Calculated properties

gaseous Al(vinyl), name: vinylaluminium / binary-encounter-Bethe (BEB) theory on G0W0 levels//ωB97X-D3(BJ) (remark: this method missed its lab check) / maximum total electron ionization cross section σ_max: 9.25 Å²
Hf0.5Zr0.5O2:Er (Pca2₁, 6.25% cation-site substitution, 1.56% of O sites vacant for charge balance), (111) epitaxial film, biaxial strain of -2%, alloy modelled by one Hf15Zr15Er2O63 SQS, spatially uniform switching by oxygen transit through the metal planes, via Pbcm / DFT-LDA (remark: the same calculation in r2SCAN+rVV10 missed its lab check; real films switch at far lower fields) / intrinsic switching field from the maximum slope of the energy path, forward: 16.7 MV/cm / ideal coercive field from the steepest point of the switching energy profile, backward: 15.3 MV/cm
InP [#216], knocked-on indium atom, primary knock-on atom with 4 bonds to P, initial kinetic energy 14.3 eV, directed along [0.34 0.92 -1], 49° from head-on with a bonded neighbor, aimed 1.0 Å wide of the In atom 4.0 Å ahead, one 144-atom simulation at 0 K / HSE06 on r²SCAN geometries (remark: not checked against measurements) / trajectory's peak potential energy above that of the defect-free crystal: 11.28 eV
Cl2 adsorbed on the hydroxylated monoclinic HfO2 (001) surface (7.6 bridging OH/nm²), undissociated, 0.95 molecules/nm² / r²SCAN+rVV10 / total Bader charge summed over the adsorbate atoms, net of nuclear charge: -0.14 e / adsorbate-induced shift of the vacuum level: 0.14 eV
gaseous FeCpMe(CO)2, name: dicarbonyl(cyclopentadienyl)(methyl)iron / G0W0@ωB97X-D3(BJ)//ωB97X-D3(BJ) (remark: not checked against measurements) / binding energy of occupied level 7 counted down from the HOMO, degenerate levels counted once: 12.9 eV / binding energy of occupied level 8 counted down from the HOMO, degenerate levels counted once: 13.6 eV / binding energy of occupied level 9 counted down from the HOMO, degenerate levels counted once: 14.1 eV / binding energy of occupied level 10 counted down from the HOMO, degenerate levels counted once: 14.4 eV / binding energy of occupied level 11 counted down from the HOMO, degenerate levels counted once: 14.7 eV / binding energy of occupied level 12 counted down from the HOMO, degenerate levels counted once: 15.5 eV
amorphous ternary oxide containing indium and zinc in a mole ratio of 1 to 1, O atom (bonded to 2 In and 2 Zn; 3.68 Å from the defect) at interstitial H (charge +1; as a hydroxyl; nearest metals Zn at 2.3 Å, Zn at 2.3 Å, Zn at 2.6 Å, Zn at 2.9 Å and In at 3.0 Å) / HSE06 on r²SCAN geometries (remark: such values missed their lab check; a learned potential made the glass) / electric quadrupole coupling constant C_Q of the O-17 nucleus: -2.45 MHz
gaseous SbCl2(NEt2), name: dichloro(diethylamido)antimony / G0W0@ωB97X-D3(BJ)//ωB97X-D3(BJ) (remark: not checked against measurements) / binding energy of occupied level 14 counted down from the HOMO, degenerate levels counted once: 16.2 eV / binding energy of occupied level 15 counted down from the HOMO, degenerate levels counted once: 16.4 eV / binding energy of occupied level 16 counted down from the HOMO, degenerate levels counted once: 18.1 eV / binding energy of occupied level 17 counted down from the HOMO, degenerate levels counted once: 19.5 eV / binding energy of occupied level 18 counted down from the HOMO, degenerate levels counted once: 21.2 eV / binding energy of occupied level 19 counted down from the HOMO, degenerate levels counted once: 23.3 eV
wurtzite GaN [#186], Vac_N-Mn_Ga pair, μ_tot(q = 0) = 5 μB, μ_tot(q = -1) = 4 μB / r2SCAN meta-GGA / offset ΔQ of the potential energy curve minima for charge states 0 and -1: 2.70 amu^½ Å / maximum atomic displacement between charge states 0 and -1: 0.20 Å